Computed values

We ran r2SCAN+D4 on Si3H8O(OH)2 [P1] and found that its net magnetic moment μ is 0.0 μB per atom.
We ran r²SCAN on Rb2FeF6 [I4/mmm, no. 139] and found that its net magnetic moment μ is 0.4 μB per atom.